Ag2HgGeTe4 (I-42m), (100) surface, 12.7 Å film
functional: r2SCAN
ionization potential (IP): 5.64 eV

V₅Al₃(100) surface (I-4m2), 7.4 Å thick film
functional: WC
density of states N(E) averaged over approximately E_F ± 0.2 eV: 1.021 states/eV per atom